{"compound": "MoTi", "space_group": "Imma", "method": "PBEsol", "logarithmic average phonon frequency ω_log [meV]": 19.0, "clean-limit London penetration depth [nm]": 47, "ξ_0 (clean limit) [nm]": 53, "superconducting gap variation over the Fermi surface [%]": 48, "twice the first moment of the Eliashberg function α²F(ω) [meV²]": 348}
{"compound": "Rb2Cd2W3O12", "space_group": "R3", "method": "r²SCAN", "total magnetic moment per atom [μB/atom]": 0.00}
{"compound": "BF₆Na₃", "space_group": "I4̄", "method": "r²SCAN+rVV10", "mean atomic volume [Å3/atom]": 11.9}
{"compound": "Tl3VO4", "space_group": "I-43m", "method": "r²SCAN+rVV10", "mean atomic volume [Å3/atom]": 18.5}
{"compound": "W2BeB", "space_group": "Amm2", "method": "time-dependent LDA", "energy loss at the strongest EEL peak by time-dependent density functional theory [eV]": 25.6}
{"compound": "BBeF₅", "space_group": "I2₁2₁2₁", "method": "r²SCAN+rVV10", "density [g cm⁻³]": 2.11, "decomposition energy ΔE_d (compound minus competing phases) [meV atom⁻¹]": 29, "cohesive energy E_c [eV atom⁻¹]": 5.29}
{"compound": "ILa₂Os₂", "space_group": "C2/m", "method": "r²SCAN+rVV10", "total magnetic moment per atom [μB/atom]": 0.00}
{"compound": "CaHg₂O₆Te", "space_group": "P2₁/c", "system": "temperature: 300", "method": "Boltzmann equation in PET-MAD, on a structure that the potential relaxed and DFT didn't", "MLIP-BTE ⟨κ_lat⟩ at 300 K [W/mK]": 1.67, "lattice thermal conductivity along the most conductive direction at 300 K from the Boltzmann transport equation with a machine-learned potential [W/mK]": 1.88, "smallest eigenvalue of κ_lat (ML potential, phonon BTE, T = 300 K) [W/mK]": 1.41, "ratio of κ_L along the most conductive direction to that along the least conductive at 300 K (Boltzmann transport, ML interatomic potential)": 1.33, "κ_L,avg (300 K, isotopically pure, BTE, MLIP) [W/mK]": 1.68, "average phonon linewidth-to-frequency ratio at 300 K from the Boltzmann transport equation with a machine-learned interatomic potential [%]": 4.1}